optB86b-vdW gives SnGeSi4O12 (space group C222) (remark: doubtful: it includes the strain energy of another functional's geometry) an excess enthalpy over a mechanical mixture of C222 GeSi2O6 and C222 SnSi2O6 of 2.880 meV atom⁻¹.